First-principles data

r2SCAN run on barium hafnium oxide Ba6HfO8 (Fm-3m) finished: mean on-site interatomic force constant (IFC) for Ba = 92 N/m, mean on-site interatomic force constant (IFC) for Hf = 299 N/m, mean on-site interatomic force constant (IFC) for O = 96 N/m
r2SCAN run on copper indium chromium sulfide CuInCr4S8 (F-43m) finished: mean on-site interatomic force constant (IFC) for Cu = 62 N/m, mean on-site interatomic force constant (IFC) for In = 174 N/m, mean on-site interatomic force constant (IFC) for Cr = 188 N/m, mean on-site interatomic force constant (IFC) for S = 160 N/m
r2SCAN run on lithium chromium sulfide LiCrS2 (P-3m1) finished: mean on-site interatomic force constant (IFC) for Li = 28 N/m, mean on-site interatomic force constant (IFC) for Cr = 192 N/m, mean on-site interatomic force constant (IFC) for S = 138 N/m
r2SCAN run on trithorium tetranitride (R-3m) finished: mean on-site interatomic force constant (IFC) for Th = 256 N/m, mean on-site interatomic force constant (IFC) for N = 141 N/m
r2SCAN run on ZnMnAlS4 (Imma) finished: mean on-site interatomic force constant (IFC) for Zn = 99 N/m, mean on-site interatomic force constant (IFC) for Mn = 145 N/m, mean on-site interatomic force constant (IFC) for Al = 129 N/m, mean on-site interatomic force constant (IFC) for S = 133 N/m
r2SCAN run on thallium(I) hexafluoroarsenate (R-3) finished: mean on-site interatomic force constant (IFC) for Tl = 25 N/m, mean on-site interatomic force constant (IFC) for As = 819 N/m, mean on-site interatomic force constant (IFC) for F = 180 N/m
r2SCAN+rVV10 run on copper zinc gallium telluride CuZn2GaTe4 (I-42m) finished: mean on-site interatomic force constant (IFC) for Cu = 70 N/m, mean on-site interatomic force constant (IFC) for Zn = 89 N/m, mean on-site interatomic force constant (IFC) for Ga = 127 N/m, mean on-site interatomic force constant (IFC) for Te = 132 N/m
r2SCAN+rVV10 run on RbCuMnTe2 (I-4m2) finished: mean on-site interatomic force constant (IFC) for Rb = 25 N/m, mean on-site interatomic force constant (IFC) for Cu = 35 N/m, mean on-site interatomic force constant (IFC) for Mn = 94 N/m, mean on-site interatomic force constant (IFC) for Te = 97 N/m